DFT results

When the gas-phase reaction InH2(SH) → InH2 + SH is calculated with PBE0-D3(BJ), the In-S bond length to the leaving ligand in the reactant is 2.391 Å, the total Wiberg-Mayer bond order to the leaving ligand is 1.08, the relaxed force constant of the bond that breaks is 179 N/m, the Bader fragment charge of the leaving ligand before dissociation is -0.48 e and the electronic dissociation energy with fragments kept at their geometries in the reactant is 343 kJ mol⁻¹.